DFT results

orthorhombic WMo [Cmmm, orthorhombic], (100)-oriented surface, 6.3 Å film / GGA-PBE / surface energy: 3.57 J m⁻²
strontium, slab model of the (10-10) surface, about 7 Å thick / RPBE / density of electronic states g(E) within roughly 0.2 eV on either side of the Fermi level: 1.415 states/eV per atom
Al4TaNb3Te16, freestanding sheet / GGA-PBEsol / average nearest-neighbor distance: 2.759 Å / thickness between the outermost atoms: 3.531 Å / cell parameter a: 13.74 Å / lattice constant b: 14.27 Å / average distance from Nb to its 6 nearest neighbors: 2.784 Å / average distance from Ta to its 6 nearest neighbors: 2.777 Å
tetragonal LiFeP [P4/nmm, tetragonal] / vdW-DF-cx / density of electronic states g(E) within roughly 0.4 eV on either side of the Fermi level: 0.590 states/eV per atom